Computed values

| Crystal | Space group | Case | Method | Remark | Result |
|---|---|---|---|---|---|
| zinc blende gallium monoarsenide | - | Sr_Ga center | HSE | a further charge may be stable; not checked against measurements | highest stable charge 0.00 e; lowest stable charge -1 e |
| cubic boron nitride | F-43m, No. 216 | Sb_B center | DD-RSH-CAM | a further charge may be stable | highest stable charge 2 e; lowest stable charge 0.00 e |
| 2H-MoS2 | P63/mmc | Sc on Mo's site | DD-RSH-CAM | this method missed its lab check | highest stable charge 0.00 e; lowest stable charge -2 e |
| cubic yttrium sesquioxide | Ia-3, No. 206 | Cl_O center | DD-RSH-CAM | a lower state may be missing; a further charge may be stable; this method missed its lab check | highest stable charge 1 e |
| ScAl7N8 | Cm | Sn on Sc's site, an ordered alloy | DD-RSH-CAM | a further charge may be stable; this method missed its lab check | highest stable charge 1 e; lowest stable charge -1 e |
| rhombohedral IGZO | R3m, No. 160 | Co_Zn center | r²SCAN with HSE06 band edges | this method missed its lab check | highest stable charge 2 e; lowest stable charge 0.00 e |
| rutile TiO2 | P42/mnm | B on Ti's site | HSE | not checked against measurements | highest stable charge 3 e; lowest stable charge -1 e |
| tetragonal ordered Ge0.25Si0.75 | P-4m2, No. 115 | In_Ge center, an ordered alloy | HSE | this method missed its lab check | highest stable charge 0.00 e; lowest stable charge -1 e |
| B4 zinc monoxide | - | Co_Zn center | r²SCAN with HSE06 band edges | a further charge may be stable; this method missed its lab check | highest stable charge 1 e; lowest stable charge 0.00 e |
| triclinic ordered Hf0.5Zr0.5O2 | P-1, No. 2 | Y_Hf center, an ordered alloy | HSE | not checked against measurements | highest stable charge 1 e; lowest stable charge -1 e |
| cubic indium monophosphide | F-43m, No. 216 | Zn_i center | HSE | a lower state may be missing; a further charge may be stable; this method missed its lab check | highest stable charge 2 e; lowest stable charge 0.00 e |
| wurtzite gallium mononitride | - | Li_i center | r²SCAN with HSE06 band edges | a lower state may be missing | highest stable charge 1 e; lowest stable charge 0.00 e |
| orthorhombic hafnium(IV) oxide | Pca2_1, No. 29 | W_Hf center | r²SCAN with HSE06 band edges | - | highest stable charge 2 e; lowest stable charge -4 e |
| monoclinic ZrO2 | P21/c | Ba on Zr's site | r²SCAN with HSE06 band edges | a charge may not be stable; the carriers may be the host's own; a further charge may be stable | highest stable charge 2 e |
| α-As2Te3 | C2/m | interstitial H | DD-RSH-CAM | a lower state may be missing; this method missed its lab check | highest stable charge 1 e; lowest stable charge -1 e |
| diamond-cubic Ge | Fd-3m | Ca on Ge's site | HSE | a further charge may be stable; this method missed its lab check | highest stable charge 0.00 e; lowest stable charge -2 e |